Simulation summary

With r2SCAN, we obtain for Y4Th3RuGe2Si10 (space group Pm) a formation energy of -0.72 eV/atom.

Calculations on NaWO3F (space group Cmc2_1, No. 36) with r2SCAN yield a formation energy of -2.55 eV/atom.